| formula | space group | system | functional | remark | result |
|---|---|---|---|---|---|
| HfTiMo2N4 (010) | C2/m | slab thickness = 4.3 Å | DFT-r2SCAN | - | ⟨dNN⟩ 2.074 Å; slab thickness between the outermost nuclei 3.302 Å; shortest interatomic distance 2.008 Å |
| HfTiSi | P-62m | (10-10) surface, 6.0 Å film | DFT-HSE06 | - | calculated Eg 0.00 eV |
| Ga2Al3O8 (100) | C2/m | slab thickness = 9.0 Å | DFT-PBEsol | - | D(E) averaged from about 0.2 eV below to about 0.2 eV above EF 0.607 states/eV per atom |
| Ga3Al4P4As3 | R3m | S-on-P substitution (S_P) (site 2 of 4), 1 out of 12 | r2SCAN+rVV10 | doubtful: it includes the strain energy of another functional's geometry | energy of substitution 0.46 eV |
| VPd5 | Cmmm | (100) surface, 5.8 Å film | optPBE-vdW | - | work function 4.94 eV |
| PtAgGa2 | Pmc21 | - | DFT-PBEsol | - | formation enthalpy -0.36 eV/atom |
| TiTaAlN | P-6m2 | - | MACE-MPA-0 (machine-learned potential) | - | VRH shear modulus G 112.0 GPa; isotropic Young's modulus in the Voigt–Reuss–Hill (VRH) scheme 283.9 GPa; stiffness matrix element C11 338.2 GPa; stiffness matrix element C12 141.5 GPa; stiffness matrix element C13 129.1 GPa; stiffness matrix element C33 356.6 GPa |
| BaCaPt (100) | P4/nmm | slab thickness = 9.4 Å | DFT-PBEsol | - | surface formation energy 0.45 J/m2 |
| Zr2CuS4 | I41/amd | Au substituting for Cu, 1 in 4 | DFT-PBEsol | - | energy of substitution 1.03 eV |
| Ba2SiTe4 | P2_1/m | - | GAM | - | formation enthalpy -0.89 eV/atom |
| Zr3IrRhNiAl3 | P3 | neutral Zr on the Al site (Zr_Al), 27-atom simulation cell | DFT-r2SCAN | - | mean outward relaxation of the nearest neighbours around the defect 0.068 Å; maximum host-atom displacement 0.166 Å |
| Ta3NbP8 | P1 | - | DFT-r2SCAN | - | mass density 7.657 g/cm^3; ⟨dNN⟩ 2.454 Å; length of lattice vector a 4.726 Å; unit-cell parameter b 6.586 Å; c-axis lattice parameter 6.812 Å; mean interatomic distance between niobium and its 11 nearest neighbouring atoms 2.760 Å |